DFT results

## BaGe₄ (space group #139)
r2SCAN results
volumetric mass density: 5.78 g/cc
ΔE vs. competing phases: 149 meV per atom
cohesive energy Ec: 3.74 eV atom⁻¹
density of states at the Fermi level: 0.37 per eV per atom

## ordered Zr₁.₅Ti₀.₅PbC (space group #156)
r2SCAN results
volumetric mass density: 8.81 g/cc
ΔE vs. competing phases: 19 meV per atom
cohesive energy Ec: 6.08 eV atom⁻¹
density of states at the Fermi level: 0.43 per eV per atom

## NiBaO₂ (space group #63)
r²SCAN+rVV10 results
volumetric mass density: 6.14 g/cc
ΔE vs. competing phases: -68 meV per atom
cohesive energy Ec: 5.32 eV atom⁻¹

## AuKTe (space group #51)
r²SCAN+rVV10 results
volumetric mass density: 6.13 g/cc
cohesive energy Ec: 3.13 eV atom⁻¹

## NaLaS2 (space group R-3m)
r2SCAN results
volumetric mass density: 3.67 g/cc
ΔE vs. competing phases: -59 meV per atom
cohesive energy Ec: 4.86 eV atom⁻¹

## PbI₂ (space group #29)
r²SCAN+rVV10 results
volumetric mass density: 6.35 g/cc
cohesive energy Ec: 2.70 eV atom⁻¹
experimental value: PbI2 (P-3m1): density 6.3 g/cm³ (single crystal), cohesive energy 1.97 eV per atom

## NbRh (space group P4/mmm)
r2SCAN results
volumetric mass density: 10.39 g/cc
ΔE vs. competing phases: 0 meV per atom
cohesive energy Ec: 6.36 eV atom⁻¹
density of states at the Fermi level: 0.79 per eV per atom

## Ba₂Na₃N (space group #164)
r2SCAN results
volumetric mass density: 2.66 g/cc
ΔE vs. competing phases: 5 meV per atom
cohesive energy Ec: 2.31 eV atom⁻¹
density of states at the Fermi level: 0.50 per eV per atom

## PtGe₂ (space group #225)
r2SCAN results
volumetric mass density: 10.32 g/cc
density of states at the Fermi level: 0.34 per eV per atom

## NiPo₂ (space group #164)
r²SCAN+rVV10 results
volumetric mass density: 10.46 g/cc
ΔE vs. competing phases: -48 meV per atom
cohesive energy Ec: 3.36 eV atom⁻¹
density of states at the Fermi level: 0.56 per eV per atom

## LaSI (space group Pmmn)
r²SCAN+D4 results
volumetric mass density: 4.15 g/cc
ΔE vs. competing phases: 68 meV per atom
experimental value: LaSI (orthorhombic, Pbca): density 5.18 g/cm³ (X-ray density)

## elpasolite CoKCs₂F₆
r2SCAN results
volumetric mass density: 4.54 g/cc
ΔE vs. competing phases: -41 meV per atom
cohesive energy Ec: 4.01 eV atom⁻¹

## WS₂ (space group #166)
r²SCAN+D4 results
volumetric mass density: 7.22 g/cc
ΔE vs. competing phases: 10 meV per atom
experimental value: WS2 (tungstenite, P63/mmc): density 7.7325 g/cm³ (X-ray)

## Zn₃As₂O₃Cl₆ (space group #217)
r²SCAN+rVV10 results
volumetric mass density: 3.07 g/cc
ΔE vs. competing phases: 55 meV per atom
cohesive energy Ec: 3.30 eV atom⁻¹

## InAlMoO6 (space group P321)
r²SCAN+U results
volumetric mass density: 5.69 g/cc

## Ni₂YSiP (space group #107)
r2SCAN results
volumetric mass density: 6.17 g/cc
ΔE vs. competing phases: 49 meV per atom
cohesive energy Ec: 5.31 eV atom⁻¹
density of states at the Fermi level: 0.39 per eV per atom

## delafossite TaCuN₂ (space group #166)
r2SCAN results
volumetric mass density: 9.15 g/cc
ΔE vs. competing phases: 149 meV per atom
cohesive energy Ec: 6.06 eV atom⁻¹

## MgLi₂GeS₄ (space group #31)
r2SCAN results
volumetric mass density: 2.39 g/cc
ΔE vs. competing phases: -2 meV per atom
cohesive energy Ec: 3.77 eV atom⁻¹

## Y3AsS2 (space group P-3m1)
PBEsol results
volumetric mass density: 5.23 g/cc
density of states at the Fermi level: 0.35 per eV per atom

## ZrCa₂Si₃O₁₀ (space group #2)
r2SCAN results
volumetric mass density: 3.78 g/cc
cohesive energy Ec: 6.54 eV atom⁻¹

## Au₃K₃Sb₂ (space group #166)
r²SCAN+rVV10 results
volumetric mass density: 6.71 g/cc
ΔE vs. competing phases: -31 meV per atom
cohesive energy Ec: 2.98 eV atom⁻¹

## K4HCl2 (space group R-3m)
PBE results
volumetric mass density: 1.53 g/cc
ΔE vs. competing phases: 39 meV per atom
cohesive energy Ec: 2.39 eV atom⁻¹
density of states at the Fermi level: 0.12 per eV per atom

## CoO(OH) (space group R3m)
r2SCAN results
volumetric mass density: 4.97 g/cc
cohesive energy Ec: 4.43 eV atom⁻¹
experimental value: CoO(OH) (NaHF2 type, R-3m): density 4.92 g/cm³ (X-ray density, X-ray powder diffraction)

## GaNiHf (space group #189)
r2SCAN results
volumetric mass density: 11.20 g/cc
ΔE vs. competing phases: -64 meV per atom
cohesive energy Ec: 5.29 eV atom⁻¹
density of states at the Fermi level: 0.25 per eV per atom